r2SCAN meta-GGA predicts that the perfect 60° dislocation in InP (space group F-43m) (Burgers vector 1/2⟨110⟩, line along ⟨110⟩, glide plane (111), core structure: glide set, with a 5/7 ring and a single period, dipole array with cores 20 Å apart) (remark: not checked against measurements) has a shortest In–P bond at the P dislocation core of 2.49 angstrom, a longest In–P bond length in the P dislocation core of 2.72 angstrom and a P-P bond length at the P core of 2.21 angstrom. PBEsol on HSE06 geometries predicts that Fᵢ–Sn_{Si} in α-quartz silicon dioxide (space group P3₂21) (charge 0, spin 1/2, about C1 symmetry, nucleus: Sn with 4 O at 1.90 to 2.07 Å and 1 F at 2.02 Å, part of the defect, 2.07 Å from the atom with the most spin) (remark: HSE06, which gave the structure, may spread the hole too far) has a ∫(ρ↑ − ρ↓) dV over the atom's Voronoi cell of -0.008 electrons. RPBE ΔSCF on r²SCAN+rVV10 geometries predicts that a Hf atom (bonded to 4 N) of gaseous tetrakis(ethylmethylamido)hafnium (Hf(NEtMe)4) (isolated gas-phase molecule) (remark: its lab check passed, but lacked some of these elements; its calibration, in a metal, may not carry over; less sure for a transition metal in a compound) has a Hf 4f7/2 XPS binding energy on the vacuum scale with single-line experimental calibration of 19.94 eV. r2SCAN meta-GGA gives a Ga atom (neighbours O at 1.84, 2.00, 2.03 and 2.10 Å; H at 1.61 Å; nearest metal In at 3.08 Å; 1.61 Å from the defect) at an O vacancy holding one H (charge +1; as H on metal; the missing O was bonded to 1 In and 2 Ga; nearest metals Ga at 1.8 Å, In at 2.2 Å, Ga at 2.9 Å, Ga at 3.4 Å and Ga at 3.6 Å) in amorphous In-Ga-Zn-O (In:Ga:Zn = 2:3:1) (remark: such values missed their lab check; a learned potential made the glass; includes a lasting rearrangement of the glass) a ⁷¹Ga C_Q of -27.9 MHz and an asymmetry parameter η of the electric field gradient tensor of 0.38. B2GP-PLYP-D3(BJ)//ωB97X-D3(BJ) predicts that the gas-phase dissociative electron attachment e⁻ + ZnMe(OSiH3) → Zn(OSiH3) + CH3⁻ (remark: not checked against measurements) has a thermochemical threshold at 0 K of 3.26 eV. r²SCAN ΔSCF on r²SCAN+rVV10 geometries predicts that a Si atom (bonded to 3 N, and to Ni of the surface) of intact adsorbed SiH(NMe2)3 on clean NiSi(010) surface (indexed in Pnma with b as the shortest axis) (at a coverage of 0.89/nm²) (remark: its lab check passed, but had no case like this; the thin slab distorts; the surface is metastable, as it has a lower form; at best metastable, as a reacted form is lower) has a Si 2p3/2 binding energy (referenced to the Fermi level, calibrated to one measured line) of 101.50 eV, a Si 2p3/2 core-level shift with respect to the substrate line of 1.93 eV, a Si 2p3/2 CLS in the initial-state approximation, relative to the substrate peak of 0.86 eV and a Si 2p3/2 final-state shift vs. the substrate line of 1.07 eV. scalar-relativistic MP2 gives an isolated pair of neutral Sc and Cu atoms (lowest electronic state found, classical scattering by the repulsive part of the potential, by centre-of-mass energy) (remark: not checked against measurements; less sure, as one determinant describes the pair poorly) a diffusion cross-section Q⁽¹⁾ at E = 100 eV of 3.18 Å², a diffusion cross-section Q⁽¹⁾ at E = 300 eV of 1.91 Å², a diffusion cross-section Q⁽¹⁾ at E = 1000 eV of 1.02 Å² and a diffusion cross-section Q⁽¹⁾ at E = 3000 eV of 0.520 Å². r2SCAN meta-GGA predicts that an O atom (bonded to 3 In at 2.08 to 2.16 Å) in amorphous In-Ga-Zn-O (In:Ga:Zn = 10:1:1) (defect-free, melt-quenched sample 2) (remark: such values missed their lab check; a learned potential made the glass) has a ¹⁷O quadrupolar coupling constant C_Q of 5.14 MHz and an asymmetry parameter η of the electric field gradient tensor of 0.57. ωB97X-D3(BJ) predicts that the transition state of the gas-phase reaction HfCp2Cl2 + cyclo[CH2SiH2CH2SiH2] → Hf(CH2SiH2CH2SiH2Cl)Cp2Cl (singlet path; second reactant: a molecular model of a carbosilane ring of two Si; surface modeled: a low-k organosilicate) (remark: another of the model's groups binds in the highest saddle, which may lie too low) has a length of the forming Si–Cl bond of 2.25 angstrom and a Mayer bond order of the forming Si-Cl bond of 0.73. CCSD(T)//ωB97X-D3(BJ) gives the gas-phase dissociative electron attachment e⁻ + SeOF2 → SeF2 + O⁻ (remark: not checked against measurements) a thermochemical threshold at 0 K of 3.15 eV. transition-state theory on rev-vdW-DF2//r²SCAN+rVV10 gives the reaction N-H* + butanal → N-(butanal·H)* on AlN(0001), with NH2 on three in four of the top Al atoms and NH3 on the rest (1.00 nm² cell, gas at 10 Pa) (remark: this method missed its lab check on sticking probabilities; a lower, reacted state exists; the polar slab has an unscreened field; the product can fall back, so it assumes a further step that takes 1 s) a lg(r_net / s⁻¹) per site, competing pathways excluded, T = 150 °C of -17.7, a lg(r_net / s⁻¹) per site, competing pathways excluded, T = 250 °C of -17.2, a lg(r_net / s⁻¹) per site, competing pathways excluded, T = 350 °C of -16.9 and a lg(r_net / s⁻¹) per site, competing pathways excluded, T = 450 °C of -16.6. r²SCAN-D4/SMD//B3LYP-D4 with no outer waters predicts that complex formation in water (C₅HF₆O₂⁻ + [Ru(H₂O)₆]³⁺ ⇌ [Ru(C₅HF₆O₂)(H₂O)₄]²⁺ + 2 H₂O) (ligand, in any protonation state: hexafluoroacetylacetonate) (remark: the same calculation in ωB97M-V/SMD missed its lab check; the method's mean absolute error on like measurements is 8.8 log units) has a log10 of the association constant at 25 °C of 18.1. HSE06-D3(BJ)//r²SCAN+rVV10 with a ωB97M-V cluster correction predicts that the etch step (*N)2(*NH)Si(OH) + HF(g) → (*N)(*NH)SiF(OH) + *NH (HF breaking the Si-N back bond (to *N)) on (0001) surface of β-Si₃N₄ terminated by OH (6.0 nm⁻²) and NH (6.0 nm⁻²) (supercell cross-section 1.50 nm²) (remark: not checked against measurements; the surface is metastable, as it has a lower form) has a reactant adsorption energy (negative if bound) of -0.46 eV and a ΔE (separated reactants → product) of -0.02 eV. transition-state theory on optB88-vdW//r²SCAN+rVV10 gives the reaction [C4H7O]* + Ru(tmm)(CO)3 → [C4H7O]Ru(tmm)(CO)2* + CO (Ru(tmm)(CO)3 = tricarbonyl(trimethylenemethane)ruthenium) at a full inhibitor layer of butanal (bound by butanal → C4H7O* + ½ H2; 5.6 per nm²) on pristine TiN(100) (1.78 nm² periodic slab, gas held at 10 Pa) (remark: not checked against measurements; an unconfirmed saddle; its electronic state is in doubt; with estimated vibrations) an activation energy for reaction out of the adsorbed state from the Arrhenius equation at 250 °C of 2.82 eV and a log10 of the rate constant from the adsorbed state in s⁻¹ at 250 °C of -15.9. r²SCAN-D4//ωB97X-D3(BJ) predicts that the gas-phase dissociative electron attachment e⁻ + ZrFCl → ZrF⁻ + Cl (remark: not checked against measurements) has a thermochemical threshold at 0 K of 4.50 eV. LAK on r²SCAN geometries predicts that an O atom (bonded to 3 In and 1 Zn at 2.10 to 2.34 Å) in amorphous In-Ga-Zn oxide (In:Ga:Zn = 4:2:3) (defect-free, quenched sample 2) (remark: such values missed their lab check; a learned potential made the glass) has a ¹⁷O quadrupolar coupling constant C_Q of 4.34 MHz. r²SCAN ΔSCF on r²SCAN+rVV10 geometries predicts that a C atom (in CH3; bonded to 3 H, and to Ga of the surface) of reacted SiMe3Cl (split into C2H6ClSi (on Ga and N) and CH3 (on Ga)) on pristine GaN(101̄0) (at a coverage of 1.01/nm²) (remark: its lab check passed, but had no case like this; other products may be lower) has a C 1s core-electron binding energy (CEBE) from the adsorbate-free substrate's vacuum level on a scale anchored to one measured line of 288.47 eV. r²SCAN on HSE06 geometries gives C_{O} in monoclinic zirconium oxide (space group P2₁/c) (charge +1, spin 1/2, on the O site with 3 Zr at a mean 2.09 Å, about C1 symmetry, nucleus: O with 1 C at 1.38 Å and 3 Zr at 2.13 to 2.80 Å, 1.38 Å from the atom with the most spin) (remark: this charge is never the stable one; in a test radical the isotropic part was over 25% off the all-electron value) an isotropic part of the ¹⁷O hyperfine tensor of -25.0 MHz and a uniaxial hyperfine constant b of the oxygen-17 nucleus (A∥ = a + 2b) of -18.7 MHz. r²SCAN+rVV10 predicts that rocksalt-structured Al₀.₈₃Sc₀.₁₇N with substitutional Lu at a cation fraction of 16.7% (zero pressure, one Al₃₂Sc₈Lu₈N₄₈ SQS) has a Q_Bader(Al), mean of 2.52 e, a Q_Bader(Sc), mean of 1.89 e, a Q_Bader(Lu), mean of 1.94 e and a Q_Bader(N), mean of -2.32 e. scalar-relativistic ωB97M-V predicts that an isolated pair of neutral Be and Sb atoms (lowest electronic state found, relative to the separate atoms) (remark: not checked against measurements) has an interatomic potential at 0.9 Å of 66.96 eV, an interatomic potential at 1 Å of 44.39 eV, an interatomic potential at 1.1 Å of 30.18 eV, an interatomic potential at 1.2 Å of 20.77 eV, an interatomic potential at 1.3 Å of 14.27 eV and an interatomic potential at 1.4 Å of 9.701 eV. scalar-relativistic r²SCAN gives a pair of neutral Pd and Re atoms in vacuum (putative electronic ground state) an energy spacing of the two most stable electronic configurations identified at an interatomic distance of 0.4 Å of 0.29 eV, an energy spacing of the two most stable electronic configurations identified at an interatomic distance of 0.45 Å of 0.66 eV, an energy spacing of the two most stable electronic configurations identified at an interatomic distance of 0.5 Å of 0.61 eV, an energy spacing of the two most stable electronic configurations identified at an interatomic distance of 0.6 Å of 0.39 eV, an energy spacing of the two most stable electronic configurations identified at an interatomic distance of 0.7 Å of 0.13 eV and an energy spacing of the two most stable electronic configurations identified at an interatomic distance of 0.8 Å of 0.16 eV. CCSD(T)//PBE0-D3(BJ) gives the gas-phase reaction Ir(allyl)(C2H4)2 + NH3 → Ir(NH2)(C2H4)2 + propene (remark: not checked against measurements) a molar enthalpy of reaction, Δ_rH_m, at 298 K of 110.1 kJ mol⁻¹. ωB97X-D3(BJ) predicts that gaseous WHF4⁺ (singlet, cation of: tetrafluorohydridotungsten) has a r(W-H) of 1.669 angstrom, a minimum W–F distance between central atom and ligand of 1.780 angstrom, a maximum W–F distance (central atom to ligand) of 1.799 angstrom, a minimum F-W-F angle of 95 °, a θ_max(F–W–F) of 159 ° and a narrowest F–W–H angle of 79 °. B2GP-PLYP-D3(BJ)//ωB97X-D3(BJ) gives gaseous AuS⁺ (triplet, cation of: gold monosulfide) (remark: the singlet is spin-contaminated, so the true gap is probably about twice this) a singlet–triplet electronic energy gap (E_S − E_T) of 0.41 eV.